DFT results

Within BLYP, I6PbTlY (P312) is found to have an incompressibility of 10 GPa.
Within SevenNet-0+D3(BJ) (machine-learned potential), AsCsMg4P2 (P4/mmm) is found to have an incompressibility of 22 GPa.
In2OY6 (Fm-3m) was studied in r2SCAN, where its incompressibility equals 65 GPa.
Within PET-MAD-S 1.6 (machine-learned potential), C3Ge7 (Imm2) is found to have an incompressibility of 116 GPa.